Mo6SiGe (Pm-3, No. 200), SL with (m, n) = (1, 1) by LDA => density 9.766 g/cc, average nearest-neighbour interatomic distance 2.492 Å, lattice parameter a 4.863 Å, average distance d_avg from Ge to the 12 nearest atoms 2.722 Å, average distance d_avg from Si to the 12 nearest atoms 2.715 Å
MoReW2Se8 (P-6m2, No. 187), SL with (m, n) = (1, 1) by PBE+D3(BJ) => volume per atom 19.6 Å³ per atom